DFT results

manganese monoxide (MnO) (Pca21) was studied in r2SCAN+U, where its E(trial's own order) − E(lowest order found, collinear or not) equals 0.0 meV per magnetic atom, its noncollinear stabilization energy with the crystal structure held fixed equals 0.0 meV per magnetic atom, its noncollinear (NCL) energy gain ΔE vs. the lowest collinear (CL) state equals 0.0 meV per magnetic atom, its noncoplanar stabilization energy relative to the most stable coplanar or collinear spin configuration equals 0.0 meV per magnetic atom, its energy of the FM state above the lowest magnetic order (collinear or noncollinear) equals 129 meV per magnetic atom and its net magnetization μ₀M with unconstrained spin directions equals 0.00 T.